1. GaN (space group P6₃mc, #186), (101̄0) cleavage through a layer of substitutional Y on Ga sites, wurtzite structure, 1.51 Y per nm² or 1 per 4 primitive cells of the plane, neutral cell, cut between atomic planes 1.84 Å apart, with Ga and N outermost on both sides: r2SCAN cleavage stress σ at an opening of 0.25 Å (unrelaxed) 30.1 GPa, cleavage stress σ at an opening of 0.45 Å (unrelaxed) 34.9 GPa, cleavage stress σ at an opening of 0.65 Å (unrelaxed) 32.9 GPa, cleavage stress σ at an opening of 0.9 Å (unrelaxed) 26.8 GPa, cleavage stress σ at an opening of 1.4 Å (unrelaxed) 14.4 GPa, cleavage stress σ at an opening of 2.2 Å (unrelaxed) 4.46 GPa
2. Al(C₂H₅)₂F(ads) on RuAl(110) with Al/Ru termination: r²SCAN+rVV10//rev-vdW-DF2 (remark: the same calculation in rev-vdW-DF2 missed its lab check; the slab's lower magnetic state isn't used) ΔE_ads (negative for stable adsorption) -2.36 eV, E_form using solid Al and CH₄, HF and H₂ gases as references -0.54 eV
3. a free-standing (111) film of 5 cation layers cut from non-polar orthorhombic (Pbcn) Hf0.5Zr0.5O2, indexed on a 4.9 × 5.7 × 5.2 Å cell, Hf and Zr in alternate planes, with 2 × (O replaced by NH) on each face per 48 Å² cell: PBEsol on r²SCAN+rVV10 geometries (remark: not checked against measurements; it may have no barrier to the lower form; sensitive to the arrangement of H; only metastable) absolute vacuum-level difference between the two surfaces 0.12 eV
4. HCOOH* to HCO* + OH* conversion on an acac-precovered Mo(110) surface (2.3 acac per nm²), 1.75 nm² cell, acac: acetylacetonate: rev-vdW-DF2 (remark: this method missed its lab check on clean surfaces' barriers; the layer rearranges into a higher form than its reference, and a lower one may exist; the layer rearranges into a lower form than its reference; the layer has a lower arrangement that the search missed) reverse barrier referenced to the products adsorbed separately 2.06 eV
5. decomposition of adsorbed (CH₃)₃CNH₂ to adsorbed CH₃C(CH₃)CH₃ and adsorbed NH₂ on Hf/N-terminated HfN(100): RPBE//rev-vdW-DF2 (remark: not checked against measurements) reaction energy with each species adsorbed separately -0.69 eV
6. Co (space group P6₃/mmc, #194), in tension along [10-11], other stresses relaxed: RPBE (remark: the same calculation in PBEsol missed its lab check) ideal tensile strength (ITS, first local maximum in true stress) 12.8 GPa
7. reaction SiH₄* → SiH₃* + H* on Ni-terminated δ-Ni₂Si(100) (axes b < a < c) precovered with 2.9 PF₃ per nm², 1.05 nm² cell: rev-vdW-DF2 (remark: not checked against measurements; the layer rearranges into a higher form than its reference, and a lower one may exist) reaction energy with each species adsorbed separately -0.27 eV
8. Si–N bond cleavage in Si(NH₂)₂F-N(SiH₃)₂ (a silicon nitride cluster model) by OH⁻ with N(CH₃)₄⁺ in aqueous solution, 3 further explicit waters, etchant at 1 mol/L, its parts already together, associative path: ωB97M-V/SMD//B3LYP-D4 (remark: this method missed its lab check; ωB97M-V's Si-N barriers are far below those from measured etch rates) ΔG‡(25 °C, largest rise from reactants or any earlier minimum) 54.0 kJ/mol, log10 of the Eyring rate constant per bond (s⁻¹) at 25 °C and 1 M preassociated etchant 3.3